Simulation summary

Formula & Space group & Functional & Bulk modulus B [GPa] \\
\hline
Cd₄SSe₂Te & P3m1, no. 156 & DFT-PBEsol & 50 \\
Au₃CsO₂ & P-3m1, no. 164 & DFT-PBEsol & 12 \\